Simulation summary

Within optB88-vdW//r2SCAN+rVV10, the reaction Ru(tmm)(CO)3 → C7H5O3Ru* + H* (by C-H scission, and then H2O leaves to the gas; Ru(tmm)(CO)3 = tricarbonyl(trimethylenemethane)ruthenium) at a full inhibitor layer of butylphosphonic acid (bound by BuPO3H2 → PC4H10O3* + H*; 2.8 per nm²), less one molecule per cell, on w-CoO(0001) with a bridging OH density of 5.7 × 10¹⁴ cm⁻² (Co native oxide model) (A = 1.40 nm² per cell) (remark: not checked against measurements; from a constrained structure, not a true saddle; the highest top is that of the by-product's leaving; the true top may be higher; this method nearly closes the oxide's gap) is found to have an E$_{TS}$ relative to the separated reactants of 0.82 eV, an E$_a$ from the adsorbed state of 2.02 eV and an energy of an earlier top, at which the bonds change (relative to the separated reactants) of 0.18 eV. Within r2SCAN+rVV10, the reaction Mo(CO)6 → Mo(CO)5* + CO at a full inhibitor layer of octylphosphonic acid (bound by OctPO3H2 → OctPO3H2*; 4.5 per nm²) on amorphous Al$_2$O$_3$ with 7.2 OH/nm² (A = 1.11 nm² per cell) (remark: not checked against measurements; a structure isn't fully relaxed; from a constrained structure, not a true saddle; one patch of a glass that a learned potential made; the reference layer relaxed to a lower form; the slab has a lower form) is found to have an E$_{TS}$ relative to the separated reactants of 5.98 eV and an E$_a$ from the adsorbed state of 6.50 eV.